{"formula": "tetragonal AgMg₂GaTe₄", "sg": "#121", "xc": "r²SCAN", "density ρ [g/cm3]": 4.74, "E_compound − E_competing phases [meV per atom]": 14, "atomisation energy per atom [eV per atom]": 2.96}
{"formula": "trigonal ZrPd₃In₂", "sg": "#164", "xc": "r²SCAN", "density ρ [g/cm3]": 9.99, "E_compound − E_competing phases [meV per atom]": 22, "atomisation energy per atom [eV per atom]": 4.47, "total DOS at the Fermi energy [per eV per atom]": 0.51}
{"formula": "monoclinic Mn₇F₁₆", "sg": "#12", "xc": "r²SCAN+U", "density ρ [g/cm3]": 3.73, "E_compound − E_competing phases [meV per atom]": 15}
{"formula": "Zn4TeSe3", "sg": "R3m", "xc": "r²SCAN", "density ρ [g/cm3]": 5.38, "E_compound − E_competing phases [meV per atom]": 23, "atomisation energy per atom [eV per atom]": 2.72}
{"formula": "monoclinic Li₂Cd₂O₃", "sg": "#12", "xc": "r²SCAN", "density ρ [g/cm3]": 5.77, "E_compound − E_competing phases [meV per atom]": 55, "atomisation energy per atom [eV per atom]": 3.49}
{"formula": "monoclinic Rb₃BP₂", "sg": "#15", "xc": "r²SCAN+rVV10", "density ρ [g/cm3]": 2.86, "E_compound − E_competing phases [meV per atom]": -123, "atomisation energy per atom [eV per atom]": 3.19}
{"formula": "trigonal Rb₆Mn₃Cl₁₄", "sg": "#143", "xc": "r²SCAN+U", "density ρ [g/cm3]": 2.52, "E_compound − E_competing phases [meV per atom]": 39}
{"formula": "hexagonal ZrAuGa", "sg": "#187", "xc": "r²SCAN", "density ρ [g/cm3]": 10.70, "E_compound − E_competing phases [meV per atom]": -37, "atomisation energy per atom [eV per atom]": 4.65, "total DOS at the Fermi energy [per eV per atom]": 0.30}
{"formula": "cubic dipotassium sulfide (K₂S)", "sg": "#225", "xc": "r²SCAN+rVV10", "density ρ [g/cm3]": 1.84, "E_compound − E_competing phases [meV per atom]": -173, "atomisation energy per atom [eV per atom]": 2.91, "experiment": "density = 1.805 g/cm³ (C1 (antifluorite)), cohesive energy = 199.9 kcal/mol (experimental atomization energy per formula unit)"}
{"formula": "NiSn", "sg": "P63/mmc", "xc": "r²SCAN", "density ρ [g/cm3]": 8.67, "E_compound − E_competing phases [meV per atom]": -3, "atomisation energy per atom [eV per atom]": 4.17, "total DOS at the Fermi energy [per eV per atom]": 0.48}
{"formula": "trigonal Cs₂Ga₆Ge₃Te₁₄", "sg": "#164", "xc": "r²SCAN+rVV10", "density ρ [g/cm3]": 5.26, "E_compound − E_competing phases [meV per atom]": -42, "atomisation energy per atom [eV per atom]": 3.18, "experiment": "density = 5.309 g/cm³ (trigonal, X-ray density)"}
{"formula": "orthorhombic MgCdZn₂O₄", "sg": "#31", "xc": "r²SCAN", "density ρ [g/cm3]": 5.38, "E_compound − E_competing phases [meV per atom]": 51, "atomisation energy per atom [eV per atom]": 3.96}
{"formula": "hexagonal ZrTi₂", "sg": "#191", "xc": "r²SCAN", "density ρ [g/cm3]": 5.27, "E_compound − E_competing phases [meV per atom]": 33, "atomisation energy per atom [eV per atom]": 4.99, "total DOS at the Fermi energy [per eV per atom]": 0.80}
{"formula": "HfZr3O8", "sg": "P1", "xc": "r²SCAN", "density ρ [g/cm3]": 7.09, "E_compound − E_competing phases [meV per atom]": 18, "atomisation energy per atom [eV per atom]": 7.59}
{"formula": "tetragonal Hg₂GeSiAs₄", "sg": "#82", "xc": "r²SCAN+rVV10", "density ρ [g/cm3]": 6.82, "E_compound − E_competing phases [meV per atom]": 47, "atomisation energy per atom [eV per atom]": 2.84, "total DOS at the Fermi energy [per eV per atom]": 0.00}
{"formula": "MnFe2Co3", "sg": "P4/mmm", "xc": "r²SCAN", "density ρ [g/cm3]": 8.25, "E_compound − E_competing phases [meV per atom]": 2, "atomisation energy per atom [eV per atom]": 4.68, "total DOS at the Fermi energy [per eV per atom]": 0.15}
{"formula": "rhombohedral Bi₃Se₄", "sg": "#166", "xc": "optB86b-vdW", "density ρ [g/cm3]": 7.72, "E_compound − E_competing phases [meV per atom]": 53, "total DOS at the Fermi energy [per eV per atom]": 0.37}
{"formula": "hexagonal La₂NiP₂", "sg": "#194", "xc": "GGA-PBEsol", "density ρ [g/cm3]": 6.12, "E_compound − E_competing phases [meV per atom]": 25, "total DOS at the Fermi energy [per eV per atom]": 0.35}
{"formula": "tetragonal NdIr₂P₂", "sg": "#129", "xc": "r²SCAN", "density ρ [g/cm3]": 11.82, "E_compound − E_competing phases [meV per atom]": 24, "total DOS at the Fermi energy [per eV per atom]": 0.31}
{"formula": "tetragonal BaRuGe", "sg": "#129", "xc": "r²SCAN", "density ρ [g/cm3]": 6.26, "E_compound − E_competing phases [meV per atom]": 5, "atomisation energy per atom [eV per atom]": 4.58, "total DOS at the Fermi energy [per eV per atom]": 0.32}
{"formula": "rock-salt titanium(IV) carbide", "xc": "r²SCAN+rVV10", "density ρ [g/cm3]": 4.93, "E_compound − E_competing phases [meV per atom]": -54, "atomisation energy per atom [eV per atom]": 7.33, "total DOS at the Fermi energy [per eV per atom]": 0.12, "experiment": "density = 4.94 g/cm³ (fcc), cohesive energy = 1370 kJ/mol (B1)"}
{"formula": "Ag4(SO4)Te", "sg": "P213", "xc": "r²SCAN+rVV10", "density ρ [g/cm3]": 6.73, "E_compound − E_competing phases [meV per atom]": -9, "atomisation energy per atom [eV per atom]": 3.73}
{"formula": "orthorhombic ZrTa₂C₃", "sg": "#71", "xc": "r²SCAN", "density ρ [g/cm3]": 11.60, "E_compound − E_competing phases [meV per atom]": 10, "total DOS at the Fermi energy [per eV per atom]": 0.27}
{"formula": "orthorhombic YRe₂SiC", "sg": "#63", "xc": "r²SCAN", "density ρ [g/cm3]": 10.75, "E_compound − E_competing phases [meV per atom]": -29, "atomisation energy per atom [eV per atom]": 6.84, "total DOS at the Fermi energy [per eV per atom]": 0.43}
{"formula": "Na₃Ga₃Te₂O₁₂ garnet", "xc": "r²SCAN", "density ρ [g/cm3]": 5.09, "E_compound − E_competing phases [meV per atom]": -34, "atomisation energy per atom [eV per atom]": 4.27}
{"formula": "rhombohedral neodymium aluminium borate (NdAl₃(BO₃)₄)", "sg": "#155", "xc": "r²SCANh", "density ρ [g/cm3]": 4.18, "E_compound − E_competing phases [meV per atom]": -5, "experiment": "density = 4.15 g/cm³ (huntite, from lattice constants)"}
{"formula": "rhombohedral Nb₅Al₂C₃", "sg": "#166", "xc": "r²SCAN", "density ρ [g/cm3]": 6.63, "E_compound − E_competing phases [meV per atom]": 1, "atomisation energy per atom [eV per atom]": 6.84, "total DOS at the Fermi energy [per eV per atom]": 0.29}
{"formula": "Heusler Ni₂MnIn", "xc": "r²SCAN", "density ρ [g/cm3]": 8.70, "E_compound − E_competing phases [meV per atom]": 52, "atomisation energy per atom [eV per atom]": 3.93, "total DOS at the Fermi energy [per eV per atom]": 0.85}
{"formula": "hexagonal NbCrGe", "sg": "#189", "case": "spin polarization neglected", "xc": "r²SCAN+rVV10", "density ρ [g/cm3]": 8.32, "atomisation energy per atom [eV per atom]": 5.11, "total DOS at the Fermi energy [per eV per atom]": 0.533}
{"formula": "mu-Nb₆Co₇", "sg": "#166", "xc": "r²SCAN", "density ρ [g/cm3]": 8.94, "E_compound − E_competing phases [meV per atom]": 37, "atomisation energy per atom [eV per atom]": 5.59, "total DOS at the Fermi energy [per eV per atom]": 0.88}
{"formula": "rhombohedral KZr₄Se₈", "sg": "#166", "xc": "r²SCAN", "density ρ [g/cm3]": 4.21, "E_compound − E_competing phases [meV per atom]": -8, "atomisation energy per atom [eV per atom]": 5.00, "total DOS at the Fermi energy [per eV per atom]": 0.38}
{"formula": "cubic Lu₂CdS₄", "sg": "#227", "xc": "r²SCAN", "density ρ [g/cm3]": 5.78, "E_compound − E_competing phases [meV per atom]": -23, "atomisation energy per atom [eV per atom]": 4.97, "experiment": "density = 5.85 g/cm³ (spinel)"}